DFT results

At the HSE06 level, rhodium incorporated on the yttrium sublattice (RhY) in YAl3N4 (yttrium aluminum nitride) (Cm) (chemically ordered alloy) shows an emission FWHM at 300 K for electron capture in charge state +1 of 0.54 eV. At the HSE06 level, niobium incorporated on the magnesium sublattice (NbMg) in Mg3CdTe4 (magnesium cadmium telluride) (P-43m) (chemically ordered alloy) shows an emission FWHM at 300 K for hole capture in charge state 0 of 0.29 eV. According to HSE06, Nb on B's site in Al7BN8 (Cm) (an ordered alloy) has an emission FWHM at 300 K for electron capture in charge state +2 of 0.68 eV. At the DD-RSH-CAM level, W on Si's site in ZrSiO4 (I41/amd) shows an emission FWHM at 300 K for hole capture in charge state +1 of 0.84 eV. According to HSE06, iodine incorporated on the arsenic sublattice (IAs) in Al4Sb3As (P-43m) (chemically ordered alloy) (remark: a charge may not be stable) has an emission FWHM at 300 K for hole capture in charge state +1 of 0.41 eV. At the DD-RSH-CAM level, bromine incorporated on the fluorine sublattice (BrF) in rhombohedral YOF (R-3m) (remark: a charge may not be stable) shows an emission FWHM at 300 K for electron capture in charge state +1 of 0.79 eV. According to HSE06, the molybdenum interstitial (Mo(i)) in cubic ZnS (remark: a lower state may be missing; this method missed its lab check on levels) has an emission FWHM at 300 K for hole capture in charge state +1 of 0.33 eV. At the HSE06 level, bromine incorporated on the oxygen sublattice (BrO) in tetragonal TiPbO3 (P4mm) (Wyckoff 1b site, 1-fold coordinated by Ti, mean neighbour distance 1.76 Å) (remark: this method missed its lab check on levels) shows an emission FWHM at 300 K for hole capture in charge state 0 of 0.67 eV. At the DD-RSH-CAM level, calcium incorporated on the yttrium sublattice (CaY) in beta-YF3 (remark: a lower state may be missing; a charge may not be stable; this method missed its lab check on levels) shows an emission FWHM at 300 K for electron capture in charge state 0 of 0.86 eV. According to HSE06, vanadium incorporated on the zinc sublattice in MgZn3Se4 (magnesium zinc selenide) (P-43m) (chemically ordered alloy) (remark: this method missed its lab check on levels) has an emission FWHM at 300 K for hole capture in charge state 0 of 0.36 eV. According to DD-RSH-CAM, iridium incorporated on the zinc sublattice (IrZn) in ZnTe (zinc telluride) has an emission FWHM at 300 K for hole capture in charge state -1 of 0.33 eV. According to HSE06, Fe on Li's site in ferroelectric LiNbO3 (R3c) (remark: this method missed its lab check on levels) has an emission FWHM at 300 K for hole capture in charge state +1 of 0.69 eV. According to HSE06, interstitial W in rhombohedral LaAlO3 (R-3c) (remark: a lower state may be missing; the guest may have taken a host atom's site; this method missed its lab check on levels) has an emission FWHM at 300 K for hole capture in charge state +4 of 0.74 eV. At the HSE06 level, the nickel interstitial (Ni(i)) in HfSiO4 (I41/amd) (remark: a lower state may be missing; this method missed its lab check on levels) shows an emission FWHM at 300 K for electron capture in charge state +2 of 0.80 eV.